Crystal, Space group, System, Functional, Remark, Result
Mo2Co, I4/mcm, -, PET-OMat-S (machine-learned potential), without LO-TO splitting, highest optical phonon frequency at Γ 341 cm⁻¹
1T-TaS2, P-3m1, uniaxial strain ε = +3.6% along [11-20], r2SCAN+D3(BJ), -, DOS near E_F (about ±0.2 eV) 0.536 states/eV per atom; average electron speed at the Fermi level 5.155 10⁵ m/s; E_strained − E_unstrained 11.60 meV per atom; uniaxial stress (tension positive) 5.229 GPa